First-principles data

TiGe2 on BP(001) / r²SCAN / energy per unit interface area 1.20 J m⁻²
ReB2–AlGaN2(0001) interface / r²SCAN / energy per unit interface area 2.68 J m⁻²
TiIr3–ZnS(110) interface / r²SCAN / energy per unit interface area 1.12 J m⁻²
VB on Si(001) / r²SCAN / energy per unit interface area 2.05 J m⁻²
YCu2–CdTe(001) interface / r²SCAN / energy per unit interface area -0.66 J m⁻²
ScZn12–Si(111) interface / r²SCAN / energy per unit interface area 0.78 J m⁻²
Ni2B on O-terminated diamond(111) / r²SCAN / energy per unit interface area -3.65 J m⁻²
ScH2–Si(110) interface / r²SCAN / energy per unit interface area 0.89 J m⁻²
TiSi on Si(111), with segregated Ba / r²SCAN / energy per unit interface area 1.32 J m⁻²
IrTe2 on Ge(110) / r²SCAN / energy per unit interface area 0.19 J m⁻²
MgIr2–ZnO(0001) interface / r²SCAN / energy per unit interface area -0.03 J m⁻²
ZrPt3–6H-SiC(000-1) interface / r²SCAN / energy per unit interface area 1.21 J m⁻²